Calculated properties

With AM05, we obtain for tetragonal ordered CoGa0.5Al0.5 (P4/mmm) (+2% equibiaxial strain in (110)) a density of electronic states g(E) within roughly 0.2 eV on either side of the Fermi level of 0.540 states/eV per atom, a mean Fermi velocity ⟨v_F⟩ of 2.603 10⁵ m/s, a total energy per atom referenced to zero strain of 10.94 meV/atom and a ⟨σ_∥⟩ (tension positive) of 7.240 GPa. Calculations on tetragonal Pb2BiAsO6 (P4/mmm) with PBE+rVV10L+U yield a density of electronic states g(E) within roughly 0.2 eV on either side of the Fermi level of 0.163 states/eV per atom. Calculations on face-centered cubic zirconium with LDA yield a density of electronic states g(E) within roughly 0.2 eV on either side of the Fermi level of 1.534 states/eV per atom and a mean Fermi velocity ⟨v_F⟩ of 4.799 10⁵ m/s. With AM05, we obtain for hexagonal Pd4GeTi (P-6m2) (under 6 GPa pressure) a density of electronic states g(E) within roughly 0.2 eV on either side of the Fermi level of 0.706 states/eV per atom. With r2SCAN, we obtain for an atomically thin sheet of tantalum disulfide (TaS2) (isotropic in-plane strain of +3%) a density of electronic states g(E) within roughly 0.2 eV on either side of the Fermi level of 0.611 states/eV per atom, a total energy per atom referenced to zero strain of 20.48 meV/atom and an average in-plane stress (tensile positive) of 3.234 N/m. Calculations on orthorhombic Co3Ni3Cu2 (Pmm2) (+2% equibiaxial strain in (100)) with PBEsol yield a density of electronic states g(E) within roughly 0.2 eV on either side of the Fermi level of 1.118 states/eV per atom, a spin polarization P close to the Fermi level of -68.47 %, a maximum local spin moment of 1.681 μB and a ⟨σ_∥⟩ (tension positive) of 7.660 GPa. Calculations on tetragonal PbTi2HfO6 (P4/mmm) with r2SCAN (remark: doubtful) yield a density of electronic states g(E) within roughly 0.2 eV on either side of the Fermi level of 0.288 states/eV per atom. With PBE, we obtain for hexagonal BaPtSb (P-6m2) a density of electronic states g(E) within roughly 0.2 eV on either side of the Fermi level of 0.665 states/eV per atom.